Computed values

compound & space group & theory & volume [Å3/atom] \\
\hline
Co1 Ni3 Pd2 & Amm2, orthorhombic & EAM (force field) & 12 \\